formula & system & theory & remark & smallest interatomic distance between non-bonded adsorbate Hf and surface Cl atoms [angstrom] & largest Hf-O bond length change upon adsorption [angstrom] \\
\hline
Hf(OEt)4 adsorbed on Si(100)-(2×1), with one Cl on each dimer atom & coverage 0.42 per nm², intact & r2SCAN+rVV10 & at best metastable, as a reacted form is lower in r2SCAN+rVV10 & 3.94 & 0.021 \\